First-principles data

Compound  Case  Theory  Remark  non-dissociative adsorption energy (negative if bound) [eV]
amorphous HfO2 with 6.7 OH per nm²  HfCl4 adsorbed on a full inhibitor layer of butyltrihydroxysilane (bound by Si(nBu)(OH)3 + OH* → SiC4H11O3* + H2O; 4.2 per nm²), less one molecule per cell,, 1.19 nm² cell  ωB97M-V//r²SCAN+rVV10  not checked against measurements; one patch of a glass that a learned potential made; the reference layer relaxed to a lower form  -1.77
bare TiN(100)  TiI4 adsorbed on a full inhibitor layer of butanethiol (bound by BuSH → C4H9S* + ½ H2; 5.6 per nm²), 1.78 nm² cell  optB88-vdW//r²SCAN+rVV10  not checked against measurements; its electronic state is in doubt; the reference layer relaxed to a lower form  -0.58
amorphous SiO2 with 4.1 OH per nm²  MoO2Cl2 adsorbed on a full inhibitor layer of (dimethylamino)dimethyl(octyl)silane (bound by SiMe2(nOct)(NMe2) + H* → SiC10H23* + C2H7N; 2.8 per nm²), less one molecule per cell,, 1.45 nm² cell  HSE06-D3(BJ)//r²SCAN+rVV10  not checked against measurements; one patch of a glass that a learned potential made; the reference layer relaxed to a lower form; the slab has a lower form  -0.77